Simulation summary

ZB indium(III) arsenide, (110) facet, 13.1 Å thick film / DFT-PBE / γ_surf 0.45 J m⁻²; vs experiment: surface energy 0.43 J/m² (single crystal, (110) face, indentation)
Pb₃S₂Se [#139], (110) facet, 6.0 Å thick film / DFT (LDA) / electron affinity 3.36 eV
LaB6 [Pm-3m], neutral H interstitial, 28-atom cell, La-rich / PBE+D3(BJ) (remark: doubtful: it includes the strain energy of another functional's geometry) / formation enthalpy 1.22 eV
Au2InSnSb2 [R3m] / DFT-PBE / mean atomic volume 26.3 Å3/atom
zinc-blende GaP [F-43m], (110) surface, 9.6 Å film / HSE06@PBE / E_vac − E_VBM 5.75 eV; vs experiment: ionisation energy 5.98 eV (single crystal, (110) face, 1x1 surface)
SnGeSSe₃, nanosheet / DFT (r2SCAN) (remark: doubtful) / E_vac − E_VBM 6.08 eV
NbTaAsP [#44], (010) facet, 6.9 Å thick film / PET-OMAD-S (machine-learned potential) / γ_surf 2.59 J m⁻²
PbGeSi₄C₄Sn₂ [#8] / DFT-PBE (remark: doubtful: it includes the strain energy of another functional's geometry) / mixing enthalpy with respect to Cm GeSi₂C₂Sn and Cm PbSi₂C₂Sn -0.183 meV/atom
ordered NiGe₀.₅Si₀.₅ [#26], (010) facet, 5.6 Å thick film / DFT (r2SCAN) (remark: doubtful: it includes the strain energy of another functional's geometry) / γ_surf 2.12 J m⁻²
B₂AsSb [#160], (112̄0) facet, 3.5 Å thick film / DFT-PBEsol / E_vac − E_VBM 5.14 eV
ordered In₀.₅Al₁.₅O₃ [#146], Zn at the Al position (site 2 of 3), 1 in every 12 substituted / BLYP (remark: doubtful: a missing or small moment may come from starting with too little spin, or none) / total magnetic moment per cell 0.000 μ_B / largest single-site spin moment (m_max) 0.000 μ_B
rutile CrO2 [P42/mnm], (100) surface, 11.0 Å film / DFT-PBE / theoretical E_gap 0.00 eV